DFT results

r²SCAN predicts that orthorhombic Ba$_{2}$Au$_{2}$SnSbGe$_{4}$ (space group No. 38) has a lowest optical phonon at the zone centre (negative if imaginary) of 51.92 cm⁻¹.
SevenNet-0+D3(BJ) (machine-learned potential) predicts that trigonal YHfSbO$_{6}$ (space group No. 149) has a lowest optical phonon at the zone centre (negative if imaginary) of 91.50 cm⁻¹.